At the r2SCAN with HSE06 band edges level, a H_i center in erbium pyrogermanate (Er2Ge2O7) (growth conditions giving the lowest defect formation energy) shows a midgap formation energy of 0.44 eV.
According to r2SCAN with HSE06 band edges, a Mg_i center in tetragonal MgF2 (growth conditions giving the lowest defect formation energy) (remark: further charges may be stable) has a midgap formation energy of -1.28 eV.
At the r2SCAN with HSE06 band edges level, a v_Co center in Ta4Co5As5 (#82) (Wyckoff position 8g (0.11, 0.71, 0.49), chemical potential limit giving the lowest defect formation energy) shows a midgap formation energy of 0.89 eV.
At the r2SCAN+rVV10 with HSE06 band edges level, a v_Ba center in Ba2OTe (#129) (2a site at x = 0.75, y = 0.25, z = 0, growth conditions giving the lowest defect formation energy) (remark: further charges may be stable) shows a midgap formation energy of 1.37 eV.
At the r2SCAN+rVV10 with HSE06 band edges level, a v_Sb center in chalcopyrite ZnSnSb2 (growth conditions giving the lowest defect formation energy) shows a midgap formation energy of 1.40 eV.
According to r2SCAN+rVV10 with HSE06 band edges, a v_Zn center in MgZn2Te3 (#9) (4a site at x = 0.0, y = 0.25, z = 0.5, growth conditions giving the lowest defect formation energy) (remark: further charges may be stable) has a midgap formation energy of 0.68 eV.
At the r2SCAN with HSE06 band edges level, a v_Bi center in Bi2MgO4 (#12) (growth conditions giving the lowest defect formation energy) shows a midgap formation energy of 2.18 eV.
According to r2SCAN with HSE06 band edges, a Dy_Na center in NaPbB5O9 (#14) (growth conditions giving the lowest defect formation energy) (remark: further charges may be stable) has a midgap formation energy of 1.28 eV.
At the r2SCAN with HSE06 band edges level, an As_Se center in Ta2Pt3Se8 (#55) (Wyckoff position 4g (0.03, 0.84, 0), chemical potential limit giving the lowest defect formation energy) shows a midgap formation energy of 1.25 eV.
According to r2SCAN+rVV10 with HSE06 band edges, a K_Au center in K5AuP2 (#194) (growth conditions giving the lowest defect formation energy) (remark: further charges may be stable) has a midgap formation energy of 0.93 eV.
At the r2SCAN with HSE06 band edges level, a Li_Ca center in Ca3Al2As4 (#15) (8f site at (0.12, 0.37, 0.98), most favorable growth conditions for the defect) shows a midgap formation energy of -0.17 eV.
According to r2SCAN with HSE06 band edges, As on S's site in MgMo3S4 (P-1) (site 2i at 0.29 0.36 0.64, in the growth that favours it most) (remark: further charges may be stable) has a midgap formation energy of 0.76 eV.